ordered Mn$_3$Si$_{0.25}$Ge$_{0.75}$ (Pm$\bar{3}$m) by DFT (PBEsol) (remark: doubtful) => electronic density of states near the Fermi level (within about 0.4 eV) 0.845 states/eV per atom, spin polarisation near the Fermi level 73.84 %, modulus of rigidity (Hill average) 95.09 GPa, modulus of elasticity (Hill average) 249.4 GPa, highest phonon frequency at q = 0 for the cell used in the calculation 355.5 1/cm, maximum atom-resolved spin moment 2.557 Bohr magnetons
PdAuIn$_2$(110) surface (Fm$\bar{3}$m), 9.4 Å slab by TM => work function 4.38 eV
Sn$_5$Ge$_9$ (Cm) by DFT (PBEsol) => electronic density of states near the Fermi level (within about 0.4 eV) 0.084 states/eV per atom
Ni$_8$Cu$_3$ (C2/m) by optPBE-vdW => electronic density of states near the Fermi level (within about 0.4 eV) 1.416 states/eV per atom, spin polarisation near the Fermi level -45.27 %, maximum atom-resolved spin moment 0.559 Bohr magnetons
CoNiCu$_3$(110) surface (I4mm), 7.0 Å slab by DFT (PBEsol) => magnetic moment per atom 0.44 Bohr magnetons per atom
Hf$_3$S$_5$Te (R3) by r2SCAN+D3(BJ) => formation energy per atom -1.73 eV per atom
In3Ga3Se4Te2 (Cm), sheet, 2 layers by rev-vdW-DF2 => conduction-band effective mass 0.13 m0
HfTa$_2$MoC$_4$(010) surface (C2/m), 4.7 Å slab by rMS-RPBEl => electronic density of states near the Fermi level (within about 0.2 eV) 0.579 states/eV per atom
V$_2$HfTa$_2$C$_5$ (R3m), neutral vanadium vacancy ($\mathrm{Vac_{V}}$) (site 1 of 2), 40 atoms per supercell by r2SCAN meta-GGA => electronic density of states near the Fermi level (within about 0.4 eV) 0.332 states/eV per atom
PtCu$_4$, (001) surface slab, ~7 Å thick, outermost Cu replaced by Ag by DFT (PBEsol) => calculated energy band gap 0.00 eV
GeS$_2$ (I$\bar{4}$2d), Pd at the Ge position ($\mathrm{Pd_{Ge}}$), substitution level 1/10 by SevenNet-l3i5 (machine-learned potential) => energy of substitution 1.93 eV
SrCa$_2$Pt$_8$Pd (C2/m), neutral Pt vacancy ($\mathrm{V_{Pt}}$) (7-fold site), 36-atom host supercell, chemical potentials taken from the elemental phases by PET-MAD-S 1.6 (machine-learned potential) => ΔE$_f$ 1.97 eV
PdAuAl$_4$ (P4/mmm) by DFT-LDA => electronic density of states near the Fermi level (within about 0.2 eV) 0.350 states/eV per atom
TiCr$_2$Mn (F$\bar{4}$3m) by AM05 => electronic density of states near the Fermi level (within about 0.4 eV) 0.749 states/eV per atom
NaAlP$_2$S$_6$ (Fdd2), neutral Al-on-Na antisite ($\mathrm{Al_{Na}}$), 40-atom host supercell, chemical potentials taken from the elemental phases by DFT-LDA (remark: doubtful: it includes the strain energy of another functional's geometry) => ΔE$_f$ 2.80 eV
Co$_3$Ni$_2$O$_8$ (C2/m) by HSE06 hybrid DFT => magnetic moment per atom 0.38 Bohr magnetons per atom
ScInN2 (Pmc21) by HSE06 hybrid DFT => calculated energy band gap 2.80 eV
CsKS(100) surface (P4/nmm), 7.6 Å slab by HSEsol (remark: doubtful: it includes the strain energy of another functional's geometry) => surface energy 0.27 J/m²
Y6RuSb2 (P-62m), (10-10) surface, 21.1 Å film by WC => electronic density of states near the Fermi level (within about 0.2 eV) 0.997 states/eV per atom
Nb$_6$Zn$_7$ (R$\bar{3}$m), W at the Nb position ($\mathrm{W_{Nb}}$) (15-fold site), substitution level 1/24 by r2SCAN meta-GGA => cell parameter a 5.042 Å, c-axis lattice parameter 27.23 Å, average bond length at the dopant site (15 nearest neighbors) 2.981 Å, lattice volume change on a per-atom basis -0.423 %
Sr$_3$Ca$_3$Sn$_2$Si (P$\bar{6}$2c) by DFT (PBEsol) => formation energy per atom -0.60 eV per atom
CoPt$_5$ (P$\bar{6}$2m), Al at the Pt position ($\mathrm{Al_{Pt}}$) (next to 2 Co and 10 Pt), substitution level 1/30 by DFT (PBEsol) (remark: doubtful) => total spin moment m$_s$ of the cell 21.93 Bohr magnetons
triclinic IrTe$_2$ (P$\bar{1}$), Sb at the Te position ($\mathrm{Sb_{Te}}$) (site 3 of 5), substitution level 1/30 by DFT (PBEsol) => energy of substitution 0.24 eV
AgCd$_2$GaO$_4$(100) surface (I$\bar{4}$2m), 10.2 Å slab by SevenNet-l3i5 (machine-learned potential) => surface energy 1.00 J/m²